CuPt-ordered In0.5Ga0.5Sb, (11-20) surface plane, 8.9 Å film; DFT (PBEsol); EA: 3.98 eV
2H-AgCoO2 (P63/mmc); DFT (r2SCAN); cell volume per atom: 10.9 Å^3/atom